α-In2Se3-type monolayer of Ga2Se3 in its polar form, the polar form is taken with its fourfold metal below and sixfold above, doped by two symmetric gates, carriers at 300 K, atoms held fixed, steps are vacuum above minus below, each extrapolated to the plane midway between the outermost atoms by PBEsol (remark: not checked against measurements) => potential jump when doped with 10×10¹³ h⁺/cm² -965.3 mV, potential jump when doped with 3×10¹³ h⁺/cm² -1115.7 mV, potential jump when doped with 1×10¹³ h⁺/cm² -1156.7 mV, electrostatic potential jump in the absence of free carriers -1176.8 mV, electrostatic potential step at n_e = 1×10¹³ cm⁻² -1170.2 mV, electrostatic potential step at n_e = 3×10¹³ cm⁻² -1162.4 mV